Calculated properties

Zr4Al3 (space group P6/mmm), 0.2 at.% excess Zr
functional: PBEsol + transition-state theory with r2SCAN vibrations
remark: the same calculation in r2SCAN missed its lab check on diffusion in compounds; leaves out a mechanism that could be faster; a lower path may exist
activation energy for net-transport (non-tracer) diffusion of whole formula units along the c axis at 300 °C: 5.88 eV
log10 of the mass-transport (not tracer) diffusion coefficient of whole formula units in cm²/s at 100 °C along the c axis: -75.0
log10 of the mass-transport (not tracer) diffusion coefficient of whole formula units in cm²/s at 300 °C along the c axis: -47.3
log10 of the mass-transport (not tracer) diffusion coefficient of whole formula units in cm²/s at 400 °C along the c axis: -39.6

OsSi (space group Pm-3m), stoichiometric crystal
functional: PBEsol + transition-state theory with r2SCAN vibrations
remark: the same calculation in r2SCAN missed its lab check on diffusion in compounds; a lower path may exist
E_a(D_f.u., 300 °C) for net transport of whole formula units, non-tracer: 5.04 eV
log10 of the mass-transport (not tracer) diffusion coefficient of whole formula units in cm²/s at 100 °C: -68.5
log10 of the mass-transport (not tracer) diffusion coefficient of whole formula units in cm²/s at 300 °C: -44.7
log10 of the mass-transport (not tracer) diffusion coefficient of whole formula units in cm²/s at 400 °C: -38.2

trigonal Al3 Ni2 (space group P-3m1), ideal stoichiometry
functional: r2SCAN + transition-state theory with r2SCAN vibrations
remark: this method missed its lab check on diffusion in compounds; leaves out a mechanism that could be faster; a lower path may exist
activation energy for net-transport (non-tracer) diffusion of whole formula units along the c axis at 300 °C: 3.94 eV
log10 of the mass-transport (not tracer) diffusion coefficient of whole formula units in cm²/s at 100 °C along the c axis: -53.6
log10 of the mass-transport (not tracer) diffusion coefficient of whole formula units in cm²/s at 300 °C along the c axis: -35.1
log10 of the mass-transport (not tracer) diffusion coefficient of whole formula units in cm²/s at 400 °C along the c axis: -29.9
pre-exponential term of the formula-unit diffusion coefficient for net transport in the c direction (not a tracer diffusivity): 0.4 cm²/s
ΔV* of the net-transport diffusivity of whole formula units (not tracer), along c: 0.65 atomic volumes

VSi2 (space group P6222), 0.2 at.% excess V
functional: RPBE + transition-state theory with r2SCAN vibrations
remark: the same calculation in r2SCAN missed its lab check on diffusion in compounds; leaves out a mechanism that could be faster; a lower path may exist
activation energy for net-transport (non-tracer) diffusion of whole formula units along the c axis at 300 °C: 5.20 eV
log10 of the mass-transport (not tracer) diffusion coefficient of whole formula units in cm²/s at 100 °C along the c axis: -70.4
log10 of the mass-transport (not tracer) diffusion coefficient of whole formula units in cm²/s at 300 °C along the c axis: -45.9
log10 of the mass-transport (not tracer) diffusion coefficient of whole formula units in cm²/s at 400 °C along the c axis: -39.1

monoclinic Al1 Cu1 (space group C2/m), stoichiometric, monoclinic cell with β = 125°
functional: RPBE + transition-state theory with r2SCAN vibrations
remark: the same calculation in r2SCAN missed its lab check on diffusion in compounds; leaves out a mechanism that could be faster; a lower path may exist
activation energy for net-transport (non-tracer) diffusion of whole formula units along the b axis at 300 °C: 1.51 eV
base-10 logarithm of the formula-unit diffusion coefficient for net, non-tracer transport along [010], in cm²/s, at 100 °C: -21.5
base-10 logarithm of the formula-unit diffusion coefficient for net, non-tracer transport along [010], in cm²/s, at 300 °C: -14.4
base-10 logarithm of the formula-unit diffusion coefficient for net, non-tracer transport along [010], in cm²/s, at 400 °C: -12.4

orthorhombic Ru2 Si1 (space group Pnma), 0.2 at.% Ru-rich
functional: r2SCAN + transition-state theory with r2SCAN vibrations
remark: this method missed its lab check on diffusion in compounds; a lower path may exist
activation energy for net-transport (non-tracer) diffusion of whole formula units along the b axis at 300 °C: 3.58 eV
base-10 logarithm of the formula-unit diffusion coefficient for net, non-tracer transport along [010], in cm²/s, at 100 °C: -49.4
base-10 logarithm of the formula-unit diffusion coefficient for net, non-tracer transport along [010], in cm²/s, at 300 °C: -32.6
base-10 logarithm of the formula-unit diffusion coefficient for net, non-tracer transport along [010], in cm²/s, at 400 °C: -27.9
pre-exponential factor of the net-transport (non-tracer) diffusion coefficient of whole formula units along the b axis: 0.09 cm²/s
b-axis activation volume for net diffusive transport of whole formula units (not tracer diffusion): 0.57 atomic volumes

Al3Ni (space group Pnma), 0.2 at.% excess Al
functional: PBEsol + transition-state theory with r2SCAN vibrations
remark: the same calculation in r2SCAN missed its lab check on diffusion in compounds; leaves out a mechanism that could be faster; a lower path may exist
activation energy for net-transport (non-tracer) diffusion of whole formula units along the c axis at 300 °C: 2.61 eV
log10 of the mass-transport (not tracer) diffusion coefficient of whole formula units in cm²/s at 100 °C along the c axis: -36.9
log10 of the mass-transport (not tracer) diffusion coefficient of whole formula units in cm²/s at 300 °C along the c axis: -24.5
log10 of the mass-transport (not tracer) diffusion coefficient of whole formula units in cm²/s at 400 °C along the c axis: -21.1

cubic Al2 La1 (space group Fd-3m), 0.2 at.% La-rich
functional: PBEsol + transition-state theory with r2SCAN vibrations
remark: the same calculation in r2SCAN missed its lab check on diffusion in compounds; a lower path may exist
E_a(D_f.u., 300 °C) for net transport of whole formula units, non-tracer: 1.68 eV
log10 of the mass-transport (not tracer) diffusion coefficient of whole formula units in cm²/s at 100 °C: -27.4
log10 of the mass-transport (not tracer) diffusion coefficient of whole formula units in cm²/s at 300 °C: -19.5
log10 of the mass-transport (not tracer) diffusion coefficient of whole formula units in cm²/s at 400 °C: -17.3

cubic RhAl (rhodium aluminide) (space group Pm-3m), ideal stoichiometry
functional: RPBE + transition-state theory with r2SCAN vibrations
remark: the same calculation in r2SCAN missed its lab check on diffusion in compounds; a lower path may exist
E_a(D_f.u., 300 °C) for net transport of whole formula units, non-tracer: 3.51 eV
log10 of the mass-transport (not tracer) diffusion coefficient of whole formula units in cm²/s at 100 °C: -49.3
log10 of the mass-transport (not tracer) diffusion coefficient of whole formula units in cm²/s at 300 °C: -32.8
log10 of the mass-transport (not tracer) diffusion coefficient of whole formula units in cm²/s at 400 °C: -28.2

trigonal Al3 Pd2 (space group P-3m1), 0.2 at.% Al-rich
functional: PBEsol + transition-state theory with r2SCAN vibrations
remark: the same calculation in r2SCAN missed its lab check on diffusion in compounds; a lower path may exist
activation energy for net-transport (non-tracer) diffusion of whole formula units along the c axis at 300 °C: 2.98 eV
log10 of the mass-transport (not tracer) diffusion coefficient of whole formula units in cm²/s at 100 °C along the c axis: -42.1
log10 of the mass-transport (not tracer) diffusion coefficient of whole formula units in cm²/s at 300 °C along the c axis: -27.8
log10 of the mass-transport (not tracer) diffusion coefficient of whole formula units in cm²/s at 400 °C along the c axis: -24.0

orthorhombic Al1 Zr1 (space group Cmcm), 0.2 at.% Zr-rich
functional: PBEsol + transition-state theory with r2SCAN vibrations
remark: the same calculation in r2SCAN missed its lab check on diffusion in compounds; a lower path may exist
local Arrhenius slope −k_B ∂ln D/∂(1/T) at 300 °C for net-transport, non-tracer D of whole formula units along a: 3.46 eV
base-10 logarithm of the formula-unit diffusion coefficient for net, non-tracer transport parallel to a, in cm²/s, at 100 °C: -47.1
base-10 logarithm of the formula-unit diffusion coefficient for net, non-tracer transport parallel to a, in cm²/s, at 300 °C: -30.7
base-10 logarithm of the formula-unit diffusion coefficient for net, non-tracer transport parallel to a, in cm²/s, at 400 °C: -26.2

cubic CoSi2 (cobalt disilicide) (space group Fm-3m), ideal stoichiometry
functional: RPBE + transition-state theory with r2SCAN vibrations
remark: the same calculation in r2SCAN missed its lab check on diffusion in compounds; a lower path may exist
E_a(D_f.u., 300 °C) for net transport of whole formula units, non-tracer: 3.42 eV

orthorhombic HfSi2 (hafnium disilicide) (space group Cmcm), 0.2 at.% Hf-rich
functional: RPBE + transition-state theory with r2SCAN vibrations
remark: the same calculation in r2SCAN missed its lab check on diffusion in compounds; a lower path may exist
activation energy for net-transport (non-tracer) diffusion of whole formula units along the b axis at 300 °C: 3.38 eV
base-10 logarithm of the formula-unit diffusion coefficient for net, non-tracer transport along [010], in cm²/s, at 100 °C: -51.4
base-10 logarithm of the formula-unit diffusion coefficient for net, non-tracer transport along [010], in cm²/s, at 300 °C: -35.5
base-10 logarithm of the formula-unit diffusion coefficient for net, non-tracer transport along [010], in cm²/s, at 400 °C: -31.1

orthorhombic Al1 Cu3 (space group Pmmn), stoichiometric, a < b
functional: RPBE + transition-state theory with r2SCAN vibrations
remark: the same calculation in r2SCAN missed its lab check on diffusion in compounds; leaves out a mechanism that could be faster; a lower path may exist
activation energy for net-transport (non-tracer) diffusion of whole formula units along the c axis at 300 °C: 1.88 eV
log10 of the mass-transport (not tracer) diffusion coefficient of whole formula units in cm²/s at 100 °C along the c axis: -26.5
log10 of the mass-transport (not tracer) diffusion coefficient of whole formula units in cm²/s at 300 °C along the c axis: -17.6
log10 of the mass-transport (not tracer) diffusion coefficient of whole formula units in cm²/s at 400 °C along the c axis: -15.1

Re2Al (space group I4/mmm), stoichiometric crystal
functional: PBEsol + transition-state theory with r2SCAN vibrations
remark: the same calculation in r2SCAN missed its lab check on diffusion in compounds; a lower path may exist
activation energy for net-transport (non-tracer) diffusion of whole formula units along the c axis at 300 °C: 7.48 eV
log10 of the mass-transport (not tracer) diffusion coefficient of whole formula units in cm²/s at 100 °C along the c axis: -98.2
log10 of the mass-transport (not tracer) diffusion coefficient of whole formula units in cm²/s at 300 °C along the c axis: -63.0
log10 of the mass-transport (not tracer) diffusion coefficient of whole formula units in cm²/s at 400 °C along the c axis: -53.2

ZrSi (space group Cmcm), 0.2 at.% excess Si
functional: r2SCAN + transition-state theory with r2SCAN vibrations
remark: this method missed its lab check on diffusion in compounds; a lower path may exist
activation energy for net-transport (non-tracer) diffusion of whole formula units along the c axis at 300 °C: 3.97 eV
log10 of the mass-transport (not tracer) diffusion coefficient of whole formula units in cm²/s at 100 °C along the c axis: -56.9
log10 of the mass-transport (not tracer) diffusion coefficient of whole formula units in cm²/s at 300 °C along the c axis: -38.1
log10 of the mass-transport (not tracer) diffusion coefficient of whole formula units in cm²/s at 400 °C along the c axis: -32.9
pre-exponential term of the formula-unit diffusion coefficient for net transport in the c direction (not a tracer diffusivity): 0.0006 cm²/s
ΔV* of the net-transport diffusivity of whole formula units (not tracer), along c: 1.19 atomic volumes

Zr3Al (space group Pm-3m), stoichiometric crystal
functional: PBEsol + transition-state theory with r2SCAN vibrations
remark: the same calculation in r2SCAN missed its lab check on diffusion in compounds; leaves out a mechanism that could be faster; a lower path may exist
E_a(D_f.u., 300 °C) for net transport of whole formula units, non-tracer: 3.97 eV
log10 of the mass-transport (not tracer) diffusion coefficient of whole formula units in cm²/s at 100 °C: -52.1
log10 of the mass-transport (not tracer) diffusion coefficient of whole formula units in cm²/s at 300 °C: -33.4
log10 of the mass-transport (not tracer) diffusion coefficient of whole formula units in cm²/s at 400 °C: -28.2

tetragonal Al3Nb (niobium trialuminide) (space group I4/mmm), TiAl3-type (D0_22), 0.2 at.% Nb-rich
functional: PBEsol + transition-state theory with r2SCAN vibrations
remark: the same calculation in r2SCAN missed its lab check on diffusion in compounds; leaves out a mechanism that could be faster; a lower path may exist
activation energy for net-transport (non-tracer) diffusion of whole formula units along the c axis at 300 °C: 2.77 eV
log10 of the mass-transport (not tracer) diffusion coefficient of whole formula units in cm²/s at 100 °C along the c axis: -40.6
log10 of the mass-transport (not tracer) diffusion coefficient of whole formula units in cm²/s at 300 °C along the c axis: -27.5
log10 of the mass-transport (not tracer) diffusion coefficient of whole formula units in cm²/s at 400 °C along the c axis: -23.9

HfAl (space group Cmcm), stoichiometric crystal
functional: PBEsol + transition-state theory with r2SCAN vibrations
remark: the same calculation in r2SCAN missed its lab check on diffusion in compounds; a lower path may exist
activation energy for net-transport (non-tracer) diffusion of whole formula units along the b axis at 300 °C: 4.83 eV
base-10 logarithm of the formula-unit diffusion coefficient for net, non-tracer transport along [010], in cm²/s, at 100 °C: -64.9
base-10 logarithm of the formula-unit diffusion coefficient for net, non-tracer transport along [010], in cm²/s, at 300 °C: -42.1
base-10 logarithm of the formula-unit diffusion coefficient for net, non-tracer transport along [010], in cm²/s, at 400 °C: -35.8

cubic Al1 Pd1 (space group P213), ideal stoichiometry
functional: RPBE + transition-state theory with r2SCAN vibrations
remark: the same calculation in r2SCAN missed its lab check on diffusion in compounds
E_a(D_f.u., 300 °C) for net transport of whole formula units, non-tracer: 3.23 eV
log10 of the mass-transport (not tracer) diffusion coefficient of whole formula units in cm²/s at 100 °C: -43.4
log10 of the mass-transport (not tracer) diffusion coefficient of whole formula units in cm²/s at 300 °C: -28.2
log10 of the mass-transport (not tracer) diffusion coefficient of whole formula units in cm²/s at 400 °C: -24.0

orthorhombic CaSi (calcium monosilicide) (space group Cmcm), 0.2 at.% Si-rich
functional: r2SCAN + transition-state theory with r2SCAN vibrations
remark: this method missed its lab check on diffusion in compounds; uses lower magnetic states in which it wasn't relaxed; a lower path may exist
local Arrhenius slope −k_B ∂ln D/∂(1/T) at 300 °C for net-transport, non-tracer D of whole formula units along a: 1.52 eV
base-10 logarithm of the formula-unit diffusion coefficient for net, non-tracer transport parallel to a, in cm²/s, at 100 °C: -24.2
base-10 logarithm of the formula-unit diffusion coefficient for net, non-tracer transport parallel to a, in cm²/s, at 300 °C: -17.1
base-10 logarithm of the formula-unit diffusion coefficient for net, non-tracer transport parallel to a, in cm²/s, at 400 °C: -15.1
frequency factor D_0 for net diffusion of complete formula units along [100], not tracer diffusion: 0.0002 cm²/s
activation volume ΔV* of the net-transport diffusion coefficient of complete formula units along a (not a tracer coefficient): 1.16 atomic volumes

cubic Al3 Lu1 (space group Pm-3m), 0.2 at.% Al-rich
functional: RPBE + transition-state theory with r2SCAN vibrations
remark: the same calculation in r2SCAN missed its lab check on diffusion in compounds; a lower path may exist
E_a(D_f.u., 300 °C) for net transport of whole formula units, non-tracer: 3.08 eV
log10 of the mass-transport (not tracer) diffusion coefficient of whole formula units in cm²/s at 100 °C: -42.3
log10 of the mass-transport (not tracer) diffusion coefficient of whole formula units in cm²/s at 300 °C: -27.9
log10 of the mass-transport (not tracer) diffusion coefficient of whole formula units in cm²/s at 400 °C: -23.9

orthorhombic HfSi (hafnium monosilicide) (space group Pnma), 0.2 at.% Hf-rich
functional: r2SCAN + transition-state theory with r2SCAN vibrations
remark: this method missed its lab check on diffusion in compounds; a lower path may exist
local Arrhenius slope −k_B ∂ln D/∂(1/T) at 300 °C for net-transport, non-tracer D of whole formula units along a: 3.78 eV
base-10 logarithm of the formula-unit diffusion coefficient for net, non-tracer transport parallel to a, in cm²/s, at 100 °C: -53.5
base-10 logarithm of the formula-unit diffusion coefficient for net, non-tracer transport parallel to a, in cm²/s, at 300 °C: -35.6
base-10 logarithm of the formula-unit diffusion coefficient for net, non-tracer transport parallel to a, in cm²/s, at 400 °C: -30.7
frequency factor D_0 for net diffusion of complete formula units along [100], not tracer diffusion: 0.004 cm²/s
activation volume ΔV* of the net-transport diffusion coefficient of complete formula units along a (not a tracer coefficient): 0.98 atomic volumes

tetragonal Al3Ti (titanium trialuminide) (space group I4/mmm), stoichiometric, D0_22 structure
functional: r2SCAN + transition-state theory with r2SCAN vibrations
remark: this method missed its lab check on diffusion in compounds
E_a of the formula-unit net-transport diffusivity (not tracer) at 300 °C, ⊥ c: 4.36 eV
common logarithm of the basal-plane net-transport diffusivity (not the tracer value) of whole formula units in cm²/s at 100 °C: -58.2
common logarithm of the basal-plane net-transport diffusivity (not the tracer value) of whole formula units in cm²/s at 300 °C: -37.7
common logarithm of the basal-plane net-transport diffusivity (not the tracer value) of whole formula units in cm²/s at 400 °C: -32.0
D_0 for net transport of whole formula units (not tracer), ⟂ c: 4 cm²/s
diffusional activation volume, net transport of stoichiometric formula units rather than tracer, in-plane (basal): 0.97 atomic volumes